Calculated properties

solid In2(C8H18As)2(Et)4 (C8H18As has SMILES CC(C)(C)[As-]C(C)(C)C), molecular crystal, space group P2/c, 2 formula units per primitive cell by rev-vdW-DF2 (remark: this method missed its lab check on differences between like compounds; melting and decomposition are ignored; this method overstates metal-organics' vapor pressures, on average over tenfold; this functional's sublimation energies depend on the pseudopotentials) → common logarithm of the equilibrium vapor pressure in Pa at 25 °C -8.1, common logarithm of the equilibrium vapor pressure in Pa at 150 °C -0.2, common logarithm of the equilibrium vapor pressure in Pa at 200 °C 1.8, common logarithm of the equilibrium vapor pressure in Pa at 250 °C 3.4, subl. temp. (VP = 1 mmHg) 484 K
solid Pb(C9H16NS2)2 (C9H16NS2 has SMILES CCN(C(=S)[S-])C1CCCCC1), crystal of discrete molecules packed in P-1, 2 f.u. in the primitive cell by r2SCAN+rVV10//rev-vdW-DF2 (remark: the same calculation in rev-vdW-DF2 missed its lab check on differences between like compounds; melting and decomposition are ignored) → common logarithm of the equilibrium vapor pressure in Pa at 25 °C -15.5, common logarithm of the equilibrium vapor pressure in Pa at 275 °C 0.3, common logarithm of the equilibrium vapor pressure in Pa at 325 °C 1.8, common logarithm of the equilibrium vapor pressure in Pa at 375 °C 3.2, subl. temp. (VP = 1 mmHg) 608 K
solid Cr(C6H5Cl)(CO)3 (C6H5Cl has SMILES Clc1ccccc1), crystal of discrete molecules, P212121, 4 f.u. per primitive cell by r2SCAN-D4//rev-vdW-DF2 (remark: the same calculation in rev-vdW-DF2 missed its lab check on differences between like compounds; melting and decomposition are ignored; this method overstates metal-organics' vapor pressures, on average over tenfold) → common logarithm of the equilibrium vapor pressure in Pa at 25 °C -1.3, common logarithm of the equilibrium vapor pressure in Pa at 50 °C 0.0, common logarithm of the equilibrium vapor pressure in Pa at 100 °C 2.1, common logarithm of the equilibrium vapor pressure in Pa at 150 °C 3.8, subl. temp. (VP = 1 mmHg) 373 K
solid Cr(C16H22Si2) (C16H22Si2 has SMILES C[Si](C)(c1ccccc1)[Si](C)(C)c1ccccc1), molecular crystal in the Pnma structure, primitive cell containing 4 formula units by r2SCAN+rVV10//rev-vdW-DF2 (remark: the same calculation in rev-vdW-DF2 missed its lab check on differences between like compounds; melting and decomposition are ignored; a very soft mode may overstate the entropy and pressure) → common logarithm of the equilibrium vapor pressure in Pa at 25 °C -4.7, common logarithm of the equilibrium vapor pressure in Pa at 100 °C -0.4, common logarithm of the equilibrium vapor pressure in Pa at 150 °C 1.6, common logarithm of the equilibrium vapor pressure in Pa at 200 °C 3.2, subl. temp. (VP = 1 mmHg) 438 K
solid Zr2(C6H15NSi)2(NMe2)4 (C6H15NSi has SMILES CC(C)(C)[Si](C)(C)[N-2]), crystal of discrete molecules packed in P21/c, 2 f.u. in the primitive cell by PBE0-D4//rev-vdW-DF2 (remark: the same calculation in rev-vdW-DF2 missed its lab check on differences between like compounds; melting and decomposition are ignored; this method overstates metal-organics' vapor pressures, on average over tenfold) → common logarithm of the equilibrium vapor pressure in Pa at 25 °C -1.2, common logarithm of the equilibrium vapor pressure in Pa at 125 °C 4.2, common logarithm of the equilibrium vapor pressure in Pa at 175 °C 5.9, common logarithm of the equilibrium vapor pressure in Pa at 225 °C 7.3
Fe(C11H16N)2(s), crystal of discrete molecules, P21212, 2 f.u. per primitive cell by PBE0-D4//rev-vdW-DF2 (remark: the same calculation in rev-vdW-DF2 missed its lab check on differences between like compounds; melting and decomposition are ignored; this method overstates metal-organics' vapor pressures, on average over tenfold) → common logarithm of the equilibrium vapor pressure in Pa at 25 °C -1.7, common logarithm of the equilibrium vapor pressure in Pa at 150 °C 3.8, common logarithm of the equilibrium vapor pressure in Pa at 200 °C 5.1, common logarithm of the equilibrium vapor pressure in Pa at 250 °C 6.2, subl. temp. (VP = 1 mmHg) 376 K